Simulation summary

Within r2SCAN, Zr4PtCu in I422 is found to have a lattice constant a of 6.681 Å, a lattice constant c of 5.285 Å, a density of 8.779 g/cm³, a mean distance to the nearest neighbour of 2.774 Å, a shortest distance from Cu to its first shell of neighbours of 2.642 Å and a longest distance from Cu to its first shell of neighbours of 2.840 Å.